First-principles data

We ran r²SCAN on SrCaSi in F-43m and found that its electron density-of-states effective mass is 1.2 m0, its N_c at 300 K is 3.2e+19 cm⁻³, its energy offset of the second conduction band from the first is 1.31 eV, its hole effective mass is 1.6 m0, its m_dh* is 7.0 m0 and its N_V (300 K) is 4.7e+20 cm⁻³.
We ran r²SCAN on BaHf(AsO4)2 in C2/m and found that its electron density-of-states effective mass is 0.88 m0, its N_c at 300 K is 2.1e+19 cm⁻³, its energy offset of the second conduction band from the first is 0.79 eV, its hole effective mass is 3.6 m0, its m_dh* is 6.2 m0 and its N_V (300 K) is 3.9e+20 cm⁻³.
We ran r²SCAN+rVV10 on Rb3Br2Cl in P-3m1 and found that its electron density-of-states effective mass is 0.39 m0, its N_c at 300 K is 6.2e+18 cm⁻³, its energy offset of the second conduction band from the first is 1.35 eV, its hole effective mass is 5.1 m0, its m_dh* is 6.7 m0 and its N_V (300 K) is 4.3e+20 cm⁻³.
When KLiCd3O4 in Cm is calculated with r²SCAN, the electron density-of-states effective mass is 0.28 m0, the N_c at 300 K is 3.7e+18 cm⁻³, the energy offset of the second conduction band from the first is 3.69 eV, the hole effective mass is 3.2 m0, the m_dh* is 3.7 m0 and the N_V (300 K) is 1.8e+20 cm⁻³.
We ran r²SCAN+U on Mg2ScWO6 in P1 and found that its electron density-of-states effective mass is 12 m0, its N_c at 300 K is 1e+21 cm⁻³, its splitting between the lowest CB and the next like-spin CB is 0.08 eV, its hole effective mass is 7.9 m0, its m_dh* is 8.9 m0 and its N_V (300 K) is 6.7e+20 cm⁻³.
When La(SeO3)F in P-1 is calculated with r²SCAN, the electron density-of-states effective mass is 4.5 m0, the N_c at 300 K is 2.4e+20 cm⁻³, the energy offset of the second conduction band from the first is 0.13 eV, the hole effective mass is 3.0 m0, the m_dh* is 5.0 m0 and the N_V (300 K) is 2.8e+20 cm⁻³.
When CsAgZn2Cl6 in C2/c is calculated with r²SCAN+rVV10, the electron density-of-states effective mass is 0.40 m0, the N_c at 300 K is 6.3e+18 cm⁻³, the energy offset of the second conduction band from the first is 1.32 eV, the hole effective mass is 17 m0, the m_dh* is 14 m0 and the N_V (300 K) is 1.3e+21 cm⁻³.
We ran r²SCAN+U+rVV10 on KCo2CrCl8 in R-3 and found that its electron density-of-states effective mass is 14 m0, its N_c at 300 K is 1.3e+21 cm⁻³, its splitting between the lowest CB and the next like-spin CB is 0.00 eV, its energy separation to the opposite-spin conduction band minimum is 1.28 eV, its hole effective mass is 6.5 m0 and its m_dh* is 7.1 m0.